First-principles data

At the r2SCAN meta-GGA level, MgPt3O6 [Cmmm, orthorhombic] (temp. 600 K) shows a frequency at which the normalised accumulated lattice thermal conductivity reaches 50% of 77 cm^-1 and a frequency at which the normalised accumulated lattice thermal conductivity reaches 90% of 204 cm^-1. At the r2SCAN meta-GGA level, Ta3Si [P42/n, tetragonal] (temp. 600 K) shows a frequency at which the normalised accumulated lattice thermal conductivity reaches 50% of 62 cm^-1 and a frequency at which the normalised accumulated lattice thermal conductivity reaches 90% of 126 cm^-1.